r²SCAN+rVV10 predicts that amorphous Al85Sc15 oxynitride with 50% N (remark: a learned potential made the glass) has a mass density (ρ) of 3.12 g/cm3.
r²SCAN+rVV10 gives amorphous Ta58Bi34Ti8 oxide (remark: a learned potential made the glass) a κ_min (Cahill-Pohl, 300 K) of 0.64 W/m-K, a Cahill–Pohl κ_min in the high-temperature limit of 0.67 W/m-K, a longitudinal elastic wave speed of 3.47 km s⁻¹ and a shear sound velocity of 1.90 km s⁻¹.
r2SCAN predicts that Mo44B40N10W6 glass (remark: a learned potential made the glass) has a mass density (ρ) of 8.86 g/cm3.
r²SCAN+rVV10 gives 51.5Al2O3-48.5MgO glass (mol%) (remark: a learned potential made the glass) an isochoric specific heat capacity from harmonic phonons at 100 K of 0.243 J g⁻¹ K⁻¹, an isochoric specific heat capacity from harmonic phonons at 150 K of 0.428 J g⁻¹ K⁻¹, an isochoric specific heat capacity from harmonic phonons at 200 K of 0.588 J g⁻¹ K⁻¹, an isochoric specific heat capacity from harmonic phonons at 250 K of 0.718 J g⁻¹ K⁻¹, an isochoric specific heat capacity from harmonic phonons at room temperature of 0.818 J g⁻¹ K⁻¹ and an isochoric specific heat capacity from harmonic phonons at 400 K of 0.955 J g⁻¹ K⁻¹.